Task: estimate the HSE06 hybrid DFT result for SrCaMg4As2P2 in Cmmm.
Answer: mean distance from Ca to its 8 nearest neighbours 3.413 Å